PBEsol gives Zr2CrTi2Mn (Cmcm) an a-axis length of 5.544 Å, a b-axis lattice constant of 8.338 Å, a lattice parameter c of 8.371 Å, a density of 6.611 g/cm³ and a mean distance to the closest neighbouring atom of 2.575 Å.

HSE06 predicts that Cs$_2$Rb$_2$KCuSb$_2$ (R-3m, rhombohedral) (under biaxial strain of +2% in the (10-10) plane) has an a-axis length of 6.283 Å, a lattice parameter c of 29.57 Å, a density of 3.795 g/cm³, a mean distance to the closest neighbouring atom of 3.304 Å, a shortest bond length from K to its first coordination sphere of 3.917 Å and a maximum distance from K to its first-shell neighbors of 4.439 Å.

r²SCAN predicts that Si3C2Sn (P3m1) (+1.5% biaxial strain in the (0001) plane) has an a-axis length of 3.526 Å, a lattice parameter c of 17.44 Å, a density of 4.014 g/cm³, a mean distance to the closest neighbouring atom of 2.033 Å, a shortest bond length from Sn to its first coordination sphere of 2.175 Å and a maximum distance from Sn to its first-shell neighbors of 2.212 Å.

PBEsol gives Mg4ZnSe5 (R3m) an a-axis length of 4.150 Å, a lattice parameter c of 51.03 Å, a density of 3.649 g/cm³ and a mean distance to the closest neighbouring atom of 2.528 Å.

r²SCAN gives CaLaY2Te4 (P2/m) (+0.8% uniaxial strain along [001]) an a-axis length of 7.686 Å, a b-axis lattice constant of 4.418 Å, a lattice parameter c of 7.790 Å, a density of 5.763 g/cm³, a mean distance to the closest neighbouring atom of 3.115 Å and a shortest bond length from Y to its first coordination sphere of 3.078 Å.

HSE06 gives Na$_2$SiSe$_3$ (Cmc2$_1$, orthorhombic) (under biaxial strain of -0.5% in the (001) plane) an a-axis length of 13.52 Å, a b-axis lattice constant of 8.053 Å, a lattice parameter c of 6.102 Å, a density of 3.110 g/cm³, a mean distance to the closest neighbouring atom of 2.464 Å and a shortest bond length from Na to its first coordination sphere of 2.903 Å.

PBEsol predicts that Ta$_5$VCo$_{10}$ (Immm, orthorhombic) has an a-axis length of 6.727 Å, a b-axis lattice constant of 7.687 Å, a lattice parameter c of 7.697 Å, a density of 12.89 g/cm³, a mean distance to the closest neighbouring atom of 2.453 Å and a shortest bond length from V to its first coordination sphere of 2.366 Å.

r²SCAN predicts that Cs$_4$BiSbO$_5$ (Cm, monoclinic) has an a-axis length of 10.71 Å, a b-axis lattice constant of 7.013 Å, a lattice parameter c of 8.269 Å, a density of 5.106 g/cm³, a mean distance to the closest neighbouring atom of 2.361 Å and a lattice angle β of the conventional cell of 99.26 °.